Relaxed structures from a DFT study of Sr on Al's site in InAl7N8 (Cm)

They can include metastable forms and reference structures, such as a clean host or a free molecule. Learned potentials proposed many of the starting structures, and made any amorphous part.

A periodic cell (Al27In4N32Sr, net moment 1 μB), relaxed in HSE06 with forces of up to 0.30 eV/Å left:
64
Lattice="-5.0701 6.3149 5.4776 5.0701 6.3149 -5.4776 -5.1002 6.3149 -5.4806" pbc="T T T"
Al 0.054 11.017 -8.226
Al -2.647 9.424 -7.36
N -0.743 9.498 -7.448
Al -2.647 15.837 -7.36
N -0.157 12.631 -7.276
Sr -2.53 12.63 -7.208
Al -0.029 6.315 -5.456
N -3.171 9.493 -5.479
In 0.006 9.483 -5.504
N 2.102 9.521 -5.512
N -3.171 15.768 -5.479
N 1.92 6.316 -5.446
N -3.184 12.63 -4.941
Al -2.549 7.889 -4.578
Al 2.518 7.948 -4.561
N -0.697 7.792 -4.536
N -5.755 7.999 -4.468
N -5.749 10.912 -4.456
N -0.674 11.175 -4.489
N -5.749 14.348 -4.456
N -5.755 17.262 -4.468
Al -2.543 10.949 -4.396
Al -2.543 14.311 -4.397
N 1.762 4.484 -2.894
N 1.762 8.147 -2.894
N -3.117 4.676 -2.776
Al -0.068 4.696 -2.79
Al -0.068 7.934 -2.79
N -3.117 7.955 -2.776
Al -5.016 7.929 -2.749
Al -5.115 11.024 -2.712
Al -0.018 11.08 -2.727
Al -5.115 14.237 -2.712
N -3.205 11.01 -2.642
N -3.205 14.251 -2.643
N -0.694 6.315 -2.006
N -5.813 9.448 -1.97
N -0.738 12.63 -1.971
Al -2.703 6.315 -1.861
N -0.599 3.126 -1.815
Al -2.486 3.176 -1.819
Al -2.486 9.455 -1.819
N -0.599 9.505 -1.815
Al -7.586 12.63 -1.831
N -5.666 12.63 -1.83
Al -2.618 12.63 -1.805
Al -0.025 3.148 0.024
In -0.17 6.315 -0.011
N -2.968 9.425 -0.034
In -5.065 9.463 -0.027
Al -0.026 9.483 0.024
N -8.085 12.63 -0.019
In -0.019 12.631 -0.015
Al -4.962 6.315 0.063
N -3.043 6.316 0.068
Al -2.552 10.998 0.917
Al -7.62 11.056 0.9
N -5.767 11.154 0.941
Al -2.522 4.719 0.976
N -5.744 7.771 0.988
Al -2.522 7.912 0.976
N -3.179 4.806 2.761
N -3.179 7.826 2.761
Al -5.088 7.866 2.75

A periodic cell (Al27In4N32Sr, charge +3), relaxed in HSE06 with forces of up to 0.18 eV/Å left:
64
Lattice="-5.0701 6.3149 5.4776 5.0701 6.3149 -5.4776 -5.1002 6.3149 -5.4806" pbc="T T T"
Al 0.047 11.017 -8.214
N -0.755 9.506 -7.434
Al -2.581 9.299 -7.144
Sr -2.192 13.336 -6.739
N -3.521 11.566 -6.153
Al -0.013 6.315 -5.472
In -5.051 6.352 -5.512
In 0.016 9.479 -5.475
N 2.102 9.527 -5.46
Al -5.087 15.805 -5.477
N -3.135 15.781 -5.508
N -3.187 9.211 -5.378
Al -5.131 9.402 -5.426
Al -2.485 7.765 -4.503
N -0.645 7.771 -4.533
Al 2.507 7.934 -4.52
N -5.786 7.96 -4.458
Al -2.573 10.75 -4.52
N -5.711 10.914 -4.484
N -0.749 11.193 -4.523
N -5.681 14.362 -4.465
N -5.731 17.283 -4.472
Al -2.433 14.716 -4.181
N 1.742 8.154 -2.867
N -3.099 4.623 -2.797
Al -0.08 7.929 -2.769
Al -4.965 7.954 -2.801
N -3.115 7.978 -2.755
N -3.186 11.041 -2.757
Al -0.055 11.104 -2.753
Al -0.305 4.809 -2.678
Al -5.099 11.032 -2.742
Al -5.114 14.24 -2.705
N -3.212 14.265 -2.63
N -0.888 6.399 -2.009
N -5.833 9.439 -1.983
Al -7.753 9.629 -1.959
N -0.72 12.656 -1.972
Al -2.471 9.47 -1.866
Al -2.595 12.645 -1.888
Al -7.574 12.651 -1.854
N -0.602 3.133 -1.819
N 1.51 4.683 -1.788
N -5.082 6.32 -1.785
Al -2.832 6.341 -1.837
N -0.594 9.541 -1.81
N -5.658 12.628 -1.844
Al -2.501 3.188 -1.733
In -0.258 6.345 -0.064
In -5.041 9.476 -0.059
N -2.957 9.471 -0.02
N -8.038 12.582 -0.037
N -3.143 12.645 -0.019
Al -4.89 6.277 0.112
N -3.012 6.35 0.119
Al -2.377 11.09 0.557
Al -7.568 11.089 0.897
Al -2.493 4.735 0.977
N -5.803 7.769 0.965
Al -2.472 7.954 0.989
N -5.679 11.14 0.99
N -3.208 4.87 2.721
N -3.17 7.909 2.748
Al -5.071 7.879 2.753

A periodic cell (Al27In4N32Sr, charge +3), relaxed in DD-RSH-CAM with forces of up to 0.19 eV/Å left:
64
Lattice="-5.0701 6.3149 5.4776 5.0701 6.3149 -5.4776 -5.1002 6.3149 -5.4806" pbc="T T T"
Al 0.047 11.016 -8.216
N -0.756 9.506 -7.435
Al -2.58 9.297 -7.139
Sr -2.194 13.334 -6.746
N -3.524 11.566 -6.149
Al -0.013 6.314 -5.469
In -5.05 6.355 -5.512
In 0.015 9.478 -5.474
N 2.102 9.526 -5.464
Al -5.087 15.803 -5.475
N -3.134 15.78 -5.507
N -3.18 9.21 -5.373
Al -5.132 9.404 -5.422
Al -2.483 7.764 -4.502
N -0.645 7.768 -4.531
Al 2.511 7.939 -4.521
N -5.784 7.963 -4.456
Al -2.569 10.751 -4.52
N -5.718 10.911 -4.48
N -0.745 11.194 -4.523
N -5.685 14.365 -4.463
N -5.729 17.282 -4.476
Al -2.428 14.718 -4.182
N 1.742 8.161 -2.871
N -3.101 4.624 -2.797
Al -0.078 7.931 -2.773
Al -4.965 7.955 -2.799
N -3.117 7.975 -2.757
N -3.186 11.04 -2.759
Al -0.055 11.104 -2.753
Al -0.308 4.807 -2.675
Al -5.099 11.031 -2.744
Al -5.114 14.241 -2.708
N -3.211 14.266 -2.635
N -0.886 6.399 -2.013
N -5.83 9.44 -1.984
Al -7.748 9.629 -1.961
N -0.72 12.655 -1.974
Al -2.472 9.465 -1.869
Al -2.594 12.647 -1.892
Al -7.573 12.65 -1.852
N -0.606 3.131 -1.819
N 1.504 4.677 -1.765
N -5.081 6.319 -1.785
Al -2.834 6.342 -1.839
N -0.595 9.541 -1.81
N -5.657 12.629 -1.844
Al -2.501 3.188 -1.734
In -0.276 6.343 -0.062
In -5.041 9.48 -0.058
N -2.955 9.472 -0.024
N -8.034 12.583 -0.035
N -3.14 12.645 -0.022
Al -4.89 6.279 0.11
N -3.01 6.35 0.121
Al -2.368 11.089 0.539
Al -7.568 11.091 0.898
Al -2.496 4.73 0.98
N -5.802 7.771 0.965
Al -2.473 7.959 0.991
N -5.682 11.141 0.994
N -3.206 4.869 2.724
Al -5.073 7.878 2.754
N -3.171 7.911 2.752

A periodic cell (Al27In4N32Sr, charge +2, net moment 3 μB), relaxed in DD-RSH-CAM with forces of up to 0.14 eV/Å left:
64
Lattice="-5.0701 6.3149 5.4776 5.0701 6.3149 -5.4776 -5.1002 6.3149 -5.4806" pbc="T T T"
Al 0.078 10.949 -8.26
N -0.742 9.505 -7.428
Al -2.606 9.337 -7.286
Sr -2.549 12.547 -7.278
N -0.182 12.634 -7.27
Al -2.648 15.842 -7.348
N -3.17 9.491 -5.465
In 0.011 9.476 -5.477
N 2.101 9.519 -5.504
Al -5.12 15.793 -5.456
N -3.173 15.782 -5.463
Al -0.041 6.326 -5.448
N 1.918 6.318 -5.436
N -3.151 12.636 -5.001
Al -2.547 7.877 -4.562
Al 2.525 7.959 -4.56
N -0.698 7.794 -4.507
N -5.755 8.006 -4.472
N -5.754 10.924 -4.453
N -0.677 11.169 -4.481
N -5.759 17.275 -4.463
Al -2.54 10.962 -4.393
Al -2.542 14.314 -4.403
N -5.755 14.359 -4.445
N 1.732 4.377 -2.942
N 1.794 8.12 -2.868
Al -0.171 4.696 -2.778
Al -0.041 7.95 -2.779
Al -5.022 8.013 -2.784
N -3.114 4.721 -2.744
N -3.139 7.917 -2.744
Al -5.117 11.039 -2.709
Al -0.027 11.077 -2.716
Al -5.115 14.229 -2.705
N -3.211 14.258 -2.653
N -3.208 11.008 -2.647
N -0.631 6.319 -1.984
N -5.818 9.467 -1.966
N -0.743 12.629 -1.966
Al -2.572 6.329 -1.85
N -0.608 3.138 -1.815
Al -2.5 3.164 -1.804
Al -2.496 9.457 -1.812
N -0.609 9.498 -1.806
Al -7.59 12.619 -1.831
N -5.672 12.637 -1.822
Al -2.622 12.637 -1.815
Al -0.034 3.163 0.029
N -3.063 6.319 0.035
In -0.139 6.33 0.027
N -2.984 9.43 -0.021
In -5.086 9.471 -0.029
N -8.08 12.638 -0.018
Al -4.97 6.318 0.155
Al -2.518 11.008 0.813
Al -7.626 11.069 0.893
Al -2.525 4.714 0.981
N -5.744 7.784 1
Al -2.521 7.917 0.972
N -5.773 11.16 0.955
N -3.189 4.803 2.76
N -3.191 7.837 2.754
Al -5.107 7.865 2.764
In -5.078 6.33 5.456

A periodic cell (Al27In4N32Sr, charge +1, net moment 2 μB), relaxed in DD-RSH-CAM with forces of up to 0.12 eV/Å left:
64
Lattice="-5.0701 6.3149 5.4776 5.0701 6.3149 -5.4776 -5.1002 6.3149 -5.4806" pbc="T T T"
Al 0.038 11.016 -8.214
Al -2.639 9.427 -7.35
N -0.74 9.486 -7.449
N -0.218 12.628 -7.268
Sr -2.586 12.718 -7.271
Al -0.035 6.305 -5.453
N -3.166 9.485 -5.466
In -0.014 9.484 -5.51
N 2.092 9.519 -5.5
N -3.163 15.761 -5.47
N 1.924 6.314 -5.435
Al -5.113 9.461 -5.447
Al -5.129 15.789 -5.44
N -3.169 12.623 -4.989
Al 2.562 7.942 -4.661
Al -2.552 7.884 -4.58
N -0.696 7.787 -4.533
N -5.751 7.986 -4.455
N -0.666 11.167 -4.476
N -5.75 14.338 -4.452
N -5.748 17.254 -4.462
N -5.75 10.899 -4.445
Al -2.533 10.952 -4.404
Al -2.532 14.291 -4.393
N 1.718 8.263 -2.952
N 1.777 4.497 -2.878
N -3.127 4.682 -2.761
Al -0.06 4.681 -2.781
N -3.099 7.939 -2.761
Al -0.191 7.93 -2.778
Al -5 7.915 -2.736
Al -5.107 11.019 -2.709
Al -0.028 11.085 -2.719
Al -5.11 14.234 -2.712
N -3.202 11.008 -2.65
N -3.199 14.246 -2.644
N -0.665 6.308 -1.993
N -5.805 9.435 -1.957
N -0.735 12.63 -1.96
N -0.603 3.123 -1.801
Al -2.491 3.176 -1.82
Al -2.681 6.301 -1.847
Al -2.496 9.465 -1.809
N -0.601 9.499 -1.812
Al -7.668 9.602 -1.812
Al -7.582 12.642 -1.826
N -5.664 12.623 -1.827
Al -2.614 12.624 -1.814
In -0.164 6.3 0.012
N -2.964 9.424 -0.026
In -5.058 9.457 -0.005
N -8.075 12.622 -0.013
In -0.007 12.615 -0.01
Al -4.982 6.312 0.063
N -3.047 6.311 0.065
Al -2.537 10.984 0.924
Al -7.613 11.06 0.923
Al -2.518 4.721 0.974
N -5.741 7.769 0.998
Al -2.523 7.908 0.982
N -5.762 11.149 0.956
N -3.182 4.794 2.762
N -3.18 7.829 2.767
Al -5.088 7.863 2.756

A periodic cell (Al27In4N32Sr, charge -1), relaxed in DD-RSH-CAM:
64
Lattice="-5.0701 6.3149 5.4776 5.0701 6.3149 -5.4776 -5.1002 6.3149 -5.4806" pbc="T T T"
Al 0.074 11.008 -8.212
N -0.746 9.5 -7.437
Al -2.658 9.418 -7.346
Sr -2.484 12.63 -7.35
N -0.1 12.63 -7.267
Al -2.658 15.842 -7.346
N -3.02 6.315 -5.478
In 5.042 6.315 -5.477
N -3.176 9.487 -5.465
In -0.008 9.488 -5.486
N 2.096 9.538 -5.517
N -3.176 15.773 -5.465
Al -0.034 6.315 -5.446
N 1.919 6.315 -5.434
Al -5.127 9.472 -5.436
Al -5.128 15.788 -5.436
N -3.108 12.63 -5.12
Al -2.549 7.898 -4.57
Al 2.506 7.977 -4.568
N -0.702 7.787 -4.527
N -0.664 11.167 -4.457
N -5.765 7.999 -4.445
N -5.758 10.919 -4.446
Al -2.568 11.05 -4.438
Al -2.567 14.21 -4.438
N -5.758 14.342 -4.446
N -5.765 17.261 -4.445
N 1.729 4.428 -2.92
N 1.729 8.202 -2.92
N -3.108 4.672 -2.77
Al -0.084 4.698 -2.772
Al -0.084 7.932 -2.772
N -3.108 7.959 -2.77
Al -4.997 7.937 -2.734
Al -5.108 11.022 -2.712
Al -0.018 11.078 -2.712
Al -5.108 14.238 -2.712
N -3.202 11.006 -2.641
N -3.203 14.254 -2.641
N -0.705 6.315 -1.985
N -5.816 9.445 -1.96
N -0.739 12.63 -1.954
N -0.606 3.122 -1.793
Al -2.489 3.162 -1.823
Al -2.707 6.315 -1.837
Al -2.489 9.468 -1.823
N -0.606 9.508 -1.793
Al -7.589 12.63 -1.815
N -5.668 12.63 -1.818
Al -2.626 12.63 -1.815
In -0.049 6.315 0.007
N -2.974 9.407 -0.04
In -5.078 9.457 -0.008
Al -4.99 6.315 0.086
N -3.062 6.315 0.085
Al -7.619 11.047 0.908
Al -2.564 10.968 0.91
Al -2.517 4.734 0.981
N -5.734 7.778 1.021
Al -2.517 7.896 0.981
N -5.772 11.158 0.951
N -3.176 4.812 2.778
N -3.176 7.818 2.778
Al -5.088 7.868 2.766

A periodic cell (Al27In4N32Sr, net moment 1 μB), relaxed in DD-RSH-CAM:
64
Lattice="-5.0701 6.3149 5.4776 5.0701 6.3149 -5.4776 -5.1002 6.3149 -5.4806" pbc="T T T"
Al 0.056 11.015 -8.226
Al -2.646 9.422 -7.36
N -0.742 9.497 -7.45
Al -2.646 15.839 -7.36
N -0.157 12.63 -7.277
Sr -2.544 12.63 -7.195
Al -0.03 6.315 -5.457
N -3.169 9.492 -5.475
In 0.002 9.481 -5.505
N 2.101 9.526 -5.514
N -3.169 15.768 -5.475
N 1.922 6.315 -5.447
N -3.189 12.63 -4.944
Al -2.544 7.887 -4.577
Al 2.519 7.956 -4.565
N -0.695 7.79 -4.534
N -5.755 8.001 -4.465
N -5.753 10.912 -4.455
N -0.671 11.173 -4.486
N -5.753 14.348 -4.455
N -5.755 17.26 -4.465
Al -2.538 10.952 -4.397
Al -2.538 14.309 -4.398
N 1.762 4.474 -2.9
N 1.762 8.157 -2.9
N -3.116 4.676 -2.776
Al -0.065 4.696 -2.79
Al -0.065 7.935 -2.79
N -3.116 7.955 -2.776
Al -5.015 7.931 -2.748
Al -5.114 11.023 -2.715
Al -0.018 11.082 -2.725
Al -5.114 14.238 -2.715
N -3.204 11.009 -2.648
N -3.204 14.251 -2.648
N -0.69 6.315 -2.01
N -5.812 9.449 -1.972
N -0.737 12.63 -1.97
Al -2.698 6.315 -1.866
N -0.6 3.126 -1.814
Al -2.486 3.174 -1.819
Al -2.486 9.457 -1.819
N -0.6 9.505 -1.814
Al -7.588 12.63 -1.829
N -5.668 12.63 -1.832
Al -2.618 12.63 -1.809
Al -0.027 3.15 0.028
In -0.18 6.315 -0.011
N -2.969 9.42 -0.037
In -5.068 9.464 -0.028
Al -0.027 9.481 0.028
N -8.084 12.63 -0.016
In -0.02 12.63 -0.014
Al -4.966 6.315 0.063
N -3.044 6.315 0.064
Al -2.551 10.99 0.913
Al -7.614 11.059 0.901
N -5.765 11.156 0.944
Al -2.523 4.719 0.978
N -5.741 7.773 0.991
Al -2.523 7.912 0.978
N -3.179 4.805 2.763
N -3.179 7.826 2.763
Al -5.088 7.864 2.753

A periodic cell (Al27In4N32Sr, charge +3, net moment 2 μB), relaxed in DD-RSH-CAM with forces of up to 0.15 eV/Å left:
64
Lattice="-5.0701 6.3149 5.4776 5.0701 6.3149 -5.4776 -5.1002 6.3149 -5.4806" pbc="T T T"
Al 0.054 11.011 -8.214
N -0.749 9.497 -7.436
Al -2.58 9.32 -7.169
Sr -2.197 13.26 -6.835
N -3.537 11.468 -6.254
Al -0.012 6.315 -5.46
N 1.931 6.338 -5.486
In -5.06 6.353 -5.503
In 0.01 9.476 -5.477
N 2.093 9.533 -5.474
Al -5.092 15.807 -5.469
N -3.141 15.78 -5.505
N -3.173 9.24 -5.39
Al -5.13 9.425 -5.429
Al -2.484 7.774 -4.507
N -0.65 7.77 -4.527
N -5.773 7.976 -4.451
Al 2.515 7.956 -4.527
Al -2.562 10.739 -4.471
N -0.754 11.197 -4.521
N -5.684 14.359 -4.462
N -5.732 17.283 -4.466
N -5.739 10.899 -4.449
Al -2.44 14.679 -4.213
N 1.737 8.198 -2.887
N -3.099 4.628 -2.797
Al -0.075 7.941 -2.773
Al -4.955 7.97 -2.79
N -3.102 7.989 -2.755
Al -0.271 4.774 -2.677
Al -5.111 11.034 -2.722
N -3.195 11.04 -2.742
Al -0.059 11.107 -2.739
Al -5.111 14.235 -2.705
N -3.211 14.258 -2.645
N 1.659 4.761 -1.978
N -0.847 6.383 -2.016
N -5.827 9.443 -1.972
N -0.727 12.654 -1.965
Al -7.746 9.632 -1.943
Al -2.598 12.647 -1.874
N -0.619 3.131 -1.811
N -5.041 6.322 -1.785
Al -2.84 6.338 -1.849
Al -2.472 9.472 -1.836
N -0.6 9.542 -1.802
N -5.664 12.632 -1.832
Al -7.58 12.656 -1.842
Al -2.505 3.185 -1.746
In -0.361 6.31 -0.037
In -5.05 9.473 -0.05
N -2.959 9.484 0.003
N -8.041 12.59 -0.026
Al -4.894 6.291 0.109
N -2.997 6.35 0.124
Al -2.391 11.1 0.614
Al -7.568 11.09 0.904
Al -2.515 4.716 0.999
N -5.799 7.764 0.969
Al -2.481 7.968 1.005
N -5.682 11.141 0.998
N -3.217 4.874 2.738
Al -5.086 7.879 2.765
N -3.181 7.914 2.758

A periodic cell (Al27In4N32Sr, charge +2, net moment 3 μB), relaxed in HSE06 with forces of up to 0.14 eV/Å left:
64
Lattice="-5.0701 6.3149 5.4776 5.0701 6.3149 -5.4776 -5.1002 6.3149 -5.4806" pbc="T T T"
Al 0.077 10.952 -8.255
N -0.746 9.505 -7.429
Al -2.61 9.34 -7.277
Sr -2.537 12.541 -7.264
N -0.163 12.634 -7.27
Al -2.647 15.845 -7.346
Al -0.04 6.324 -5.451
N -3.174 9.491 -5.457
In 0.01 9.481 -5.482
N 2.103 9.523 -5.501
Al -5.121 15.799 -5.456
N -3.176 15.786 -5.466
N 1.915 6.321 -5.434
N -3.15 12.629 -4.997
Al -2.547 7.88 -4.557
Al 2.525 7.957 -4.561
N -0.695 7.795 -4.507
N -5.754 8.003 -4.474
N -5.747 10.925 -4.453
N -0.674 11.168 -4.474
N -5.759 14.358 -4.451
N -5.762 17.279 -4.459
Al -2.539 10.959 -4.388
Al -2.552 14.312 -4.412
N 1.725 4.361 -2.951
N 1.798 8.121 -2.866
N -3.114 4.717 -2.753
Al -0.172 4.695 -2.776
Al -0.039 7.948 -2.776
Al -5.023 8.004 -2.782
N -3.134 7.912 -2.735
Al -5.118 11.045 -2.705
Al -0.026 11.083 -2.706
Al -5.115 14.232 -2.709
N -3.212 14.261 -2.652
N -3.211 11.008 -2.64
N -0.63 6.321 -1.982
N -5.817 9.467 -1.968
N -0.749 12.635 -1.961
Al -2.57 6.316 -1.851
N -0.608 3.132 -1.815
Al -2.503 3.168 -1.805
Al -2.49 9.459 -1.816
N -0.603 9.497 -1.806
Al -7.59 12.622 -1.831
N -5.673 12.644 -1.821
Al -2.628 12.639 -1.813
Al -0.032 3.162 0.028
N -3.066 6.323 0.029
In -0.125 6.326 0.024
N -2.989 9.425 -0.025
In -5.09 9.465 -0.031
N -8.08 12.642 -0.017
Al -4.972 6.318 0.151
Al -2.522 11.009 0.811
Al -7.627 11.069 0.887
Al -2.52 4.724 0.975
N -5.752 7.785 0.993
Al -2.527 7.914 0.974
N -5.769 11.154 0.952
N -3.187 4.806 2.753
N -3.196 7.84 2.756
Al -5.111 7.864 2.756
In -5.076 6.327 5.455

A periodic cell (Al27In4N32Sr, charge +2, net moment 3 μB), relaxed in DD-RSH-CAM:
64
Lattice="-5.0701 6.3149 5.4776 5.0701 6.3149 -5.4776 -5.1002 6.3149 -5.4806" pbc="T T T"
Al 0.048 10.933 -8.263
N -0.749 9.478 -7.446
Al -2.649 9.418 -7.35
N -0.18 12.625 -7.27
Sr -2.548 12.718 -7.27
Al -5.121 9.466 -5.457
N -3.174 9.476 -5.464
In -0.018 9.477 -5.508
N 2.085 9.517 -5.5
N -3.171 15.768 -5.461
Al -0.041 6.306 -5.448
N 1.918 6.31 -5.436
N -3.151 12.626 -4.997
Al 2.552 7.937 -4.67
Al -2.556 7.875 -4.586
N -0.702 7.788 -4.524
N -5.76 7.984 -4.462
N -0.678 11.162 -4.481
N -5.752 14.337 -4.452
N -5.755 17.254 -4.473
N -5.758 10.901 -4.446
Al -2.545 10.944 -4.405
Al -2.537 14.3 -4.388
N 1.797 4.514 -2.865
N 1.727 8.262 -2.95
Al -0.038 4.682 -2.778
Al -0.176 7.936 -2.779
Al -4.99 7.997 -2.783
N -3.137 4.717 -2.739
N -3.114 7.911 -2.747
Al -5.115 11.029 -2.708
N -3.212 11 -2.653
Al -0.038 11.081 -2.717
Al -5.118 14.218 -2.708
N -3.209 14.252 -2.644
N -0.628 6.311 -1.985
N -5.814 9.439 -1.952
N -0.745 12.628 -1.965
Al -2.568 6.307 -1.851
N -0.606 3.133 -1.807
Al -2.493 3.173 -1.814
Al -2.502 9.465 -1.803
N -0.609 9.495 -1.816
Al -7.677 9.61 -1.804
Al -7.591 12.64 -1.831
N -5.673 12.619 -1.821
Al -2.624 12.622 -1.815
N -3.063 6.309 0.032
In -0.143 6.303 0.028
N -2.968 9.425 -0.023
In -5.06 9.467 -0.001
Al -0.035 9.467 0.029
N -8.079 12.62 -0.018
In -0.007 12.615 -0.023
Al -4.966 6.312 0.157
Al -2.546 10.986 0.92
Al -7.615 11.069 0.92
Al -2.523 4.714 0.972
N -5.745 7.775 1
Al -2.523 7.913 0.978
N -5.766 11.152 0.972
N -3.193 4.791 2.754
N -3.187 7.826 2.757
Al -5.095 7.865 2.766
